Simulation summary

Task: estimate the DFT (PBE) result for a (0001) slab of AlB2-type BaGa$_{2}$.
Answer: surface energy 0.7 J/m^2